DFT results

With ωB97M-V/SMD//B3LYP-D4, we obtain for the NH3-facilitated splitting of the Si–N linkage of SiF3-N(SiH3)2 (a molecular model of silicon nitride) by water in aqueous media (3 further explicit waters, etchant at 1 mol/L, associative path) (remark: this method missed its lab check; the change with temperature is unreliable; ωB97M-V's Si-N barriers are far below those from measured etch rates) a ΔG‡(80 °C, largest rise from reactants or any earlier minimum) of 58.3 kJ mol⁻¹ and a log10(k_Eyring/s⁻¹) per bond at 80 °C with 1 mol/L etchant of 4.2.
Calculations on adsorbed SiH3N(C(CH3)(NCH3))(CH3) on the Ni/Si-terminated (111) surface of NiSi with detailed balance with unit sticking on rev-vdW-DF2 (remark: this method missed its lab check on binding energies; some starts fell apart, so it may be short-lived) yield a log10(k_des/s⁻¹) at 200 °C of -3.3, a log10(k_des/s⁻¹) at 300 °C of 1.0 and a log10(k_des/s⁻¹) at 400 °C of 4.0.
Calculations on Al(CH3)F2 adsorbed on the Al-terminated RuAl(100) surface with rev-vdW-DF2 (remark: this method missed its lab check on binding energies) yield a free energy of adsorption with harmonic vibrational contributions at 200 °C and 10 Pa of -1.04 eV, a free energy of adsorption with harmonic vibrational contributions at 300 °C and 10 Pa of -0.76 eV and a free energy of adsorption with harmonic vibrational contributions at 400 °C and 10 Pa of -0.48 eV.
With DFT-HSE06, we obtain for H interstitial near the amorphous Al2O3/amorphous InGaZn4O7 interface (0.8 Å into the amorphous Al2O3 from interface 1, bonded to 1 O at charge +1, bonded to 1 Ga at charge -1) (remark: one site in one model) an integrated spin density in charge state +1 of 0.00 Bohr magnetons, a shortest bond length of the H atom, to O, charge state +1 of 0.968 Å and an intrinsic atomic orbital (IAO) partial charge of H in charge state +1 of 0.40 e.